unmodified NiAl (110) surface, ordered monolayer of the thiol C8H18S (R-SH → RS* + ½ H2, R = octyl), grafting density 3.46 molecules/nm², 2 per simulation cell
functional: BEEF-vdW on rev-vdW-DF2 geometries
remark: this kind of calculation missed its lab check; such changes were mostly too negative
overlayer-induced change in work function ΔW: -0.99 eV

bare WC(0001), ending in W, ordered monolayer of the amine C12H27N (R-NH2 → RNH2*, R = dodecyl), grafting density 3.9 molecules/nm², 2 per simulation cell
functional: BEEF-vdW on rev-vdW-DF2 geometries
remark: this kind of calculation missed its lab check; such changes were mostly too negative
overlayer-induced change in work function ΔW: -2.54 eV

unmodified RuAl (110) surface, ordered monolayer of the phosphonic acid C8H19O3P (R-PO(OH)2 → RPO3H* + ½ H2, R = octyl), grafting density 3.19 molecules/nm², 2 per simulation cell
functional: rev-vdW-DF2
remark: this kind of calculation missed its lab check; r2SCAN+rVV10's magnetism here may be an artefact; such changes were mostly too negative
overlayer-induced change in work function ΔW: -1.39 eV

bare monoclinic ZrO2(001), ordered monolayer of the sulfonic acid C4H10O3S (R-SO3H → RSO3* + H*, R = butyl, H* on a surface anion), 3.73 molecules per nm², 1 per cell
functional: rev-vdW-DF2
remark: this kind of calculation missed its lab check; such changes were mostly too negative; the surface may rebuild to a lower form
ΔΦ (vacuum level shift, no band bending): -0.88 eV

Si(111) with a full monolayer of atomic H in atop positions, ordered monolayer of the alkene C9H10 (Si-H* + R-CH=CH2 → Si-CH2CH2R*, R = benzyl), grafting density 5.21 molecules/nm², 2 per simulation cell
functional: rev-vdW-DF2
remark: this kind of calculation missed its lab check; such changes were mostly too negative
ΔΦ (vacuum level shift, no band bending): -0.76 eV

bare Ir(111), ordered monolayer of the alkyne C12H5F17 (R-C≡CH → RCC* + ½ H2, R = 1H,1H,2H,2H-perfluorodecyl), 2.24 molecules per nm², 1 per cell
functional: rev-vdW-DF2
remark: this kind of calculation missed its lab check; such changes were mostly too negative
overlayer-induced change in work function ΔW: -0.50 eV

pristine Au(111), ordered monolayer of the phosphonic acid C6H6F9O3P (R-PO(OH)2 → RPO3H* + ½ H2, R = 1H,1H,2H,2H-perfluorohexyl), grafting density 2.75 molecules/nm², 1 per simulation cell
functional: optB88-vdW on rev-vdW-DF2 geometries
remark: this kind of calculation missed its lab check; such changes were mostly too negative; noisy by about 0.05 eV; without the herringbone reconstruction
overlayer-induced change in work function ΔW: 0.80 eV

bare hexagonal La2O3(0001), ordered monolayer of the thiol C12H26S (R-SH → RS* + H*, R = dodecyl, H* on a surface anion), 3.74 molecules per nm², 2 per cell
functional: r²SCAN+rVV10 on rev-vdW-DF2 geometries
remark: this kind of calculation missed its lab check; such changes were mostly too negative; includes a rearrangement of the surface
ΔΦ (vacuum level shift, no band bending): -0.41 eV